Computed values

Task: estimate the TM result for the neutral point defect V_Ni in Cu5Ag2Ni in Pmmm, no. 47 (32 atoms/cell).
Answer: density of states N(E) averaged over approximately EF ± 0.4 eV 0.417 states/eV per atom

Task: estimate the DFT-PBEsol result for AlRh5Mg2B2 in P4/mbm, no. 127.
Answer: density of states N(E) averaged over approximately EF ± 0.4 eV 0.280 states/eV per atom

Q: What does HISS give for Ni9Si2Sb in P4/mmm?
A: The density of states N(E) averaged over approximately EF ± 0.4 eV is 0.263 states/eV per atom, the G_Hill is 104.6 GPa, the VRH-averaged elastic modulus E is 272.6 GPa, the elastic stiffness c11 is 346.0 GPa, the elastic stiffness c12 is 166.9 GPa and the elastic stiffness c13 is 179.3 GPa.

Task: estimate the r2SCAN+rVV10 result for the point defect Fe_Zn in GaZnCu2Te4 in I-42m, no. 121 (1 out of 4).
Answer: density of states N(E) averaged over approximately EF ± 0.4 eV 0.410 states/eV per atom, spin polarisation of the electronic states near the Fermi level 5.62 %, net spin magnetization integrated over the cell 3.688 μ_B and largest on-site spin moment 3.485 μ_B

Q: What does r2SCAN+D3(BJ)-ATM give for the neutral point defect V_Nb (site 5 of 7) in Rh3Nb13 in Amm2, no. 38 (32 atoms/cell)?
A: The density of states N(E) averaged over approximately EF ± 0.4 eV is 0.865 states/eV per atom.

Task: estimate the DFT-PBEsol result for the neutral point defect La_i in Al9LaCa2 in C2/m, no. 12 (36 atoms/cell).
Answer: density of states N(E) averaged over approximately EF ± 0.4 eV 0.456 states/eV per atom

Q: What does AM05 give for Hf4CuS8 in I-4m2?
A: The density of states N(E) averaged over approximately EF ± 0.4 eV is 0.290 states/eV per atom.

Q: What does MS-PBEl give for RhLaMgSi2 in F222, no. 22?
A: The density of states N(E) averaged over approximately EF ± 0.4 eV is 0.468 states/eV per atom.

Q: What does DFT-PBEsol give for a neutral Zn vacancy (12-fold site) in MgCu3Zn9 in P-1 (26-atom cell)?
A: The density of states N(E) averaged over approximately EF ± 0.4 eV is 0.243 states/eV per atom.

Q: What does r2SCAN+rVV10 give for Ni5Rh3Ag in Fmm2, no. 42?
A: The density of states N(E) averaged over approximately EF ± 0.4 eV is 1.011 states/eV per atom, the spin polarisation of the electronic states near the Fermi level is -54.70 % and the largest on-site spin moment is 0.943 μ_B.

Q: What does DFT-HSE06 give for the point defect Pb_Sn in SnYLa2 in P4/mmm, no. 123 (doped with 12.5% lead)?
A: The density of states N(E) averaged over approximately EF ± 0.4 eV is 0.985 states/eV per atom.

Q: What does DFT-r2SCAN give for Pd3Ge4 in R-3m, no. 166?
A: The density of states N(E) averaged over approximately EF ± 0.4 eV is 0.365 states/eV per atom.

Task: estimate the HSE12s result for Hf4Zr4Ir4CoNi3 in P-43m.
Answer: density of states N(E) averaged over approximately EF ± 0.4 eV 0.565 states/eV per atom, spin polarisation of the electronic states near the Fermi level 1.63 % and largest on-site spin moment 1.988 μ_B

Task: estimate the r2SCAN+D3(BJ) result for the neutral point defect V_Si in Rh3Y2Si in R-3m, no. 166 (24 atoms/cell).
Answer: density of states N(E) averaged over approximately EF ± 0.4 eV 0.473 states/eV per atom

Q: What does DFT-PBEsol give for the point defect Ga_Zn (site 1 of 2) in BiZn2Au10 in P-1, no. 2 (1 out of 4)?
A: The density of states N(E) averaged over approximately EF ± 0.4 eV is 0.342 states/eV per atom.

Task: estimate the DFT-PBEsol result for Al5Ag2 in I4/mmm, no. 139.
Answer: density of states N(E) averaged over approximately EF ± 0.4 eV 0.363 states/eV per atom

Q: What does r2SCAN+SOC give for a neutral Zr-on-Au antisite in ZrAuGa2 in P4/mmm (32-atom cell)?
A: The density of states N(E) averaged over approximately EF ± 0.4 eV is 0.355 states/eV per atom.

Q: What does TASK give for PdLa3 in Pnma, no. 62?
A: The density of states N(E) averaged over approximately EF ± 0.4 eV is 1.020 states/eV per atom.

Q: What does r2SCAN+SOC give for the point defect Zn_Sn in SnAu7Ba2 in P-4m2, no. 115 (1 out of 4)?
A: The density of states N(E) averaged over approximately EF ± 0.4 eV is 0.343 states/eV per atom.

Q: What does DFT-r2SCAN give for Cd2FeMn7Ta2 in Pm, no. 6?
A: The density of states N(E) averaged over approximately EF ± 0.4 eV is 0.942 states/eV per atom, the spin polarisation of the electronic states near the Fermi level is -5.40 % and the largest on-site spin moment is 2.202 μ_B.

Q: What does r2SCAN+rVV10 give for the neutral point defect Al_V in Al2MnV in P4/mmm, no. 123 (32 atoms/cell) (remark: doubtful)?
A: The density of states N(E) averaged over approximately EF ± 0.4 eV is 0.492 states/eV per atom, the spin polarisation of the electronic states near the Fermi level is -22.66 %, the net spin magnetization integrated over the cell is 24.44 μ_B and the largest on-site spin moment is 3.094 μ_B.

Q: What does DFT-r2SCAN give for ZrTa2N4 in Cmcm?
A: The density of states N(E) averaged over approximately EF ± 0.4 eV is 0.370 states/eV per atom.

Q: What does DFT-r2SCAN give for the point defect Ag_Ni in NiHf2AsP in P63/mmc, no. 194 (1 out of 6)?
A: The density of states N(E) averaged over approximately EF ± 0.4 eV is 0.283 states/eV per atom.

Q: What does DFT-PBEsol give for WGe2 in Pnma?
A: The density of states N(E) averaged over approximately EF ± 0.4 eV is 0.140 states/eV per atom.